Calculated properties

Zn₂Hg₂SeTe₃ (P3m1), neutral zinc vacancy (VZn) (site 2 of 2), 32-atom supercell, elemental reference states by PBEsol → formation energy E_f 2.02 eV
Pt3Pd5 (R-3m), neutral Pd vacancy (site 1 of 3), 32-atom cell, Pt-rich by SevenNet-0 (machine-learned potential) → formation energy E_f 1.05 eV
MoW₂N₃ (P1), neutral tungsten vacancy (VW) (site 3 of 3), 36-atom supercell, elemental reference states by r2SCAN → formation energy E_f -2.18 eV
AlMnTlF₆ (P312), neutral aluminum self-interstitial (Alᵢ), 27-atom supercell, elemental reference states by r2SCAN+rVV10 (remark: doubtful: it includes the strain energy of another functional's geometry) → formation energy E_f 1.93 eV
ordered Cd₀.₃₇₅Zn₀.₆₂₅Se (Pmm2), neutral zinc vacancy (VZn) (site 5 of 5), 32-atom supercell, elemental reference states by HSE06 (remark: doubtful: it includes the strain energy of another functional's geometry) → formation energy E_f 4.31 eV
InAg₂Au₃ (Pmmn), neutral indium-on-silver antisite defect (InAg), 24-atom supercell, elemental reference states by r2SCAN → formation energy E_f 0.16 eV
antiperovskite CuCo₃N, neutral copper vacancy (VCu), 35-atom supercell, elemental reference states by MACE-MPA-0 (machine-learned potential) → formation energy E_f 1.25 eV
LaY2AlC (P4/mmm), neutral La vacancy, 40-atom cell, from the pure elements by PBEsol → formation energy E_f 3.32 eV